Calculated properties

AlN, Ca–Li defect pair (Ca_Al–Li_Al), charge -2, spin 1/2, about Cs symmetry, nucleus: N with 2 Al at 1.83 Å, 1 Li at 2.07 Å and 1 Ca at 2.16 Å, with the most spin by DD-PBE0 on HSE06 geometries → isotropic part of the nitrogen-14 hyperfine tensor 22.9 MHz, nitrogen-14 anisotropic hyperfine parameter (A∥ − a)/2 36.3 MHz, ¹⁴N quadrupole coupling constant e²qQ/h 5.91 MHz, Voronoi spin population of the atom 0.784 electrons